First-principles data

[MACE-MPA-0 (machine-learned potential)] Be2NiCo [Fm-3m]: cell volume per atom = 8.8 Å3/atom
[PET-OMat-S (machine-learned potential)] ordered Sc0.875Al0.125N [R-3m]: cell volume per atom = 11.1 Å3/atom